SrAu4Sn (F-43m) was studied in r²SCAN, where its 5d orbital population per Au atom (occupied states) equals 9.8, its occupied Au 5d band center relative to the Fermi level equals -4.40 eV, its 5s orbital population per Sn atom (occupied states) equals 1.8, its occupied Sn 5s band center relative to the Fermi level equals -6.83 eV, its 5p orbital population per Sn atom (occupied states) equals 3.2 and its occupied Sn 5p band center relative to the Fermi level equals -2.35 eV.

Within r²SCAN, IrZn (C2/m) is found to have a 5d orbital population per Ir atom (occupied states) of 8.3, an occupied Ir 5d band center relative to the Fermi level of -2.96 eV, a 3d orbital population per Zn atom (occupied states) of 10 and an occupied Zn 3d band center relative to the Fermi level of -7.33 eV.

Within r²SCAN, LaNiRuP2 (I-4m2) is found to have a 4d orbital population per Ru atom (occupied states) of 7.4, an occupied Ru 4d band center relative to the Fermi level of -3.46 eV, a 3p orbital population per P atom (occupied states) of 3.5 and an occupied P 3p band center relative to the Fermi level of -4.55 eV.

C<sub>8</sub>H<sub>7</sub>O<sub>9</sub>Tb (P-1) was studied in r2SCAN+rVV10, where its 5d orbital population per Tb atom (occupied states) equals 1.2, its occupied Tb 5d band center relative to the valence band maximum equals -4.08 eV, its 1s orbital population per H atom (occupied states) equals 0.5, its occupied H 1s band center relative to the valence band maximum equals -5.49 eV, its 2p orbital population per C atom (occupied states) equals 2.2 and its occupied C 2p band center relative to the valence band maximum equals -4.80 eV.

C<sub>3</sub>H<sub>9</sub>NOSi (P2<sub>1</sub>/c) was studied in r2SCAN+rVV10, where its 2p orbital population per C atom (occupied states) equals 2.9, its occupied C 2p band center relative to the valence band maximum equals -4.32 eV, its 2p orbital population per O atom (occupied states) equals 4.6 and its occupied O 2p band center relative to the valence band maximum equals -3.67 eV.

Within r²SCAN, Zn<sub>6</sub>Au<sub>2</sub>Ti (C2/m) is found to have a 3d orbital population per Ti atom (occupied states) of 3.3, an occupied Ti 3d band center relative to the Fermi level of -1.78 eV, a 5d orbital population per Au atom (occupied states) of 9.7, an occupied Au 5d band center relative to the Fermi level of -5.55 eV, a 3d orbital population per Zn atom (occupied states) of 10 and an occupied Zn 3d band center relative to the Fermi level of -7.90 eV.

Within r2SCAN+rVV10, BaSb<sub>2</sub> (Pc) is found to have a 5p orbital population per Ba atom (occupied states) of 6.0, an occupied Ba 5p band center relative to the valence band maximum of -13.79 eV, a 5s orbital population per Sb atom (occupied states) of 1.8, an occupied Sb 5s band center relative to the valence band maximum of -8.95 eV, a 5p orbital population per Sb atom (occupied states) of 3.8 and an occupied Sb 5p band center relative to the valence band maximum of -2.25 eV.

NaVO(AsO4) (P21/c) was studied in r2SCAN+U, where its 2p orbital population per O atom (occupied states) equals 4.9 and its occupied O 2p band center relative to the valence band maximum equals -3.63 eV.

Rh<sub>2</sub>MoTi<sub>3</sub> (P4/mmm) was studied in r²SCAN, where its 3d orbital population per Ti atom (occupied states) equals 2.8, its occupied Ti 3d band center relative to the Fermi level equals -2.28 eV, its 4d orbital population per Mo atom (occupied states) equals 5.5, its occupied Mo 4d band center relative to the Fermi level equals -1.92 eV, its 4d orbital population per Rh atom (occupied states) equals 8.3 and its occupied Rh 4d band center relative to the Fermi level equals -3.42 eV.

Within r2SCAN+rVV10, InPb<sub>2</sub>TlBr<sub>6</sub> (R3) is found to have a 5s orbital population per In atom (occupied states) of 2.0, an occupied In 5s band center relative to the valence band maximum of -2.10 eV, a 5p orbital population per In atom (occupied states) of 0.8, a 4p orbital population per Br atom (occupied states) of 5.4 and an occupied Br 4p band center relative to the valence band maximum of -2.06 eV.

Within r2SCAN+U+rVV10, VInKCl<sub>6</sub> (P-31c) is found to have a 3p orbital population per K atom (occupied states) of 6.0, an occupied K 3p band center relative to the valence band maximum of -13.13 eV, a 5s orbital population per In atom (occupied states) of 0.8, an occupied In 5s band center relative to the valence band maximum of -7.88 eV, a 5p orbital population per In atom (occupied states) of 1.4 and a 3d orbital population per V atom (occupied states) of 3.6.

Cr<sub>3</sub>Na<sub>2</sub>Te<sub>2</sub>Se<sub>4</sub> (C2/m) was studied in r²SCAN, where its 3d orbital population per Cr atom (occupied states) equals 4.8, its occupied Cr 3d band center relative to the Fermi level equals -1.95 eV, its 5s orbital population per Te atom (occupied states) equals 1.8, its occupied Te 5s band center relative to the Fermi level equals -10.68 eV, its 5p orbital population per Te atom (occupied states) equals 4.5 and its occupied Te 5p band center relative to the Fermi level equals -2.10 eV.

Ca2Pd4As3 (I-4m2) was studied in r²SCAN, where its 4d orbital population per Pd atom (occupied states) equals 9.3, its occupied Pd 4d band center relative to the Fermi level equals -3.13 eV, its 4s orbital population per As atom (occupied states) equals 1.7, its occupied As 4s band center relative to the Fermi level equals -11.57 eV, its 4p orbital population per As atom (occupied states) equals 4.0 and its occupied As 4p band center relative to the Fermi level equals -3.61 eV.

NiMo (Cmcm) was studied in r²SCAN, where its 4d orbital population per Mo atom (occupied states) equals 5.3, its occupied Mo 4d band center relative to the Fermi level equals -2.70 eV, its 3d orbital population per Ni atom (occupied states) equals 8.8 and its occupied Ni 3d band center relative to the Fermi level equals -2.21 eV.

Within r²SCAN, GaCdNd (P-62m) is found to have a 4p orbital population per Ga atom (occupied states) of 2.8 and an occupied Ga 4p band center relative to the Fermi level of -1.93 eV.

IrSbS (Pca2<sub>1</sub>) was studied in r²SCAN, where its 5d orbital population per Ir atom (occupied states) equals 8.0, its occupied Ir 5d band center relative to the valence band maximum equals -2.36 eV, its 5s orbital population per Sb atom (occupied states) equals 1.6, its occupied Sb 5s band center relative to the valence band maximum equals -9.14 eV, its 5p orbital population per Sb atom (occupied states) equals 3.0 and its occupied Sb 5p band center relative to the valence band maximum equals -3.45 eV.

CoFeB<sub>2</sub> (Pmc2<sub>1</sub>) was studied in r²SCAN, where its 3d orbital population per Fe atom (occupied states) equals 6.8, its occupied Fe 3d band center relative to the Fermi level equals -2.82 eV, its 3d orbital population per Co atom (occupied states) equals 7.8, its occupied Co 3d band center relative to the Fermi level equals -2.34 eV, its 2p orbital population per B atom (occupied states) equals 2.7 and its occupied B 2p band center relative to the Fermi level equals -5.71 eV.

Within r2SCAN+rVV10, CaPuTe2 (P-3m1) is found to have a 6d orbital population per Pu atom (occupied states) of 2.1, a 5f orbital population per Pu atom (occupied states) of 5.7, an occupied Pu 5f band center relative to the Fermi level of -0.74 eV, a 5s orbital population per Te atom (occupied states) of 1.6, an occupied Te 5s band center relative to the Fermi level of -11.91 eV and a 5p orbital population per Te atom (occupied states) of 4.8.

Within r²SCAN, Ba2Pd4Ga3Sn (P-4m2) is found to have a 4p orbital population per Ga atom (occupied states) of 2.2, an occupied Ga 4p band center relative to the Fermi level of -2.50 eV, a 5s orbital population per Sn atom (occupied states) of 1.5, an occupied Sn 5s band center relative to the Fermi level of -7.27 eV, a 5p orbital population per Sn atom (occupied states) of 2.8 and an occupied Sn 5p band center relative to the Fermi level of -2.72 eV.

Ta4Nb4Mo3 (C2/m) was studied in r²SCAN, where its 5d orbital population per Ta atom (occupied states) equals 3.9, its occupied Ta 5d band center relative to the Fermi level equals -1.85 eV, its 4d orbital population per Nb atom (occupied states) equals 4.3, its occupied Nb 4d band center relative to the Fermi level equals -1.89 eV, its 4d orbital population per Mo atom (occupied states) equals 5.3 and its occupied Mo 4d band center relative to the Fermi level equals -2.00 eV.

Within r²SCAN, La2Ir4SbAs3 (P-4m2) is found to have a 5d orbital population per La atom (occupied states) of 2.2, an occupied La 5d band center relative to the Fermi level of -2.91 eV, a 4f orbital population per La atom (occupied states) of 0.2, an occupied La 4f band center relative to the Fermi level of -1.98 eV, a 5d orbital population per Ir atom (occupied states) of 8.0 and an occupied Ir 5d band center relative to the Fermi level of -3.17 eV.

La2RuZn2 (C2/m) was studied in r²SCAN, where its 3d orbital population per Zn atom (occupied states) equals 9.9 and its occupied Zn 3d band center relative to the Fermi level equals -7.24 eV.

PdTbSb<sub>2</sub> (P4/nmm) was studied in r²SCAN, where its 5d orbital population per Tb atom (occupied states) equals 2.2, its occupied Tb 5d band center relative to the Fermi level equals -2.73 eV, its 4d orbital population per Pd atom (occupied states) equals 9.4, its occupied Pd 4d band center relative to the Fermi level equals -3.31 eV, its 5s orbital population per Sb atom (occupied states) equals 1.6 and its occupied Sb 5s band center relative to the Fermi level equals -9.59 eV.

Within r²SCAN, KAsP<sub>2</sub>O<sub>8</sub> (R-3) is found to have a 3p orbital population per K atom (occupied states) of 6.0, an occupied K 3p band center relative to the valence band maximum of -10.38 eV, a 4s orbital population per As atom (occupied states) of 0.6, an occupied As 4s band center relative to the valence band maximum of -11.60 eV, a 4p orbital population per As atom (occupied states) of 1.2 and an occupied As 4p band center relative to the valence band maximum of -7.85 eV.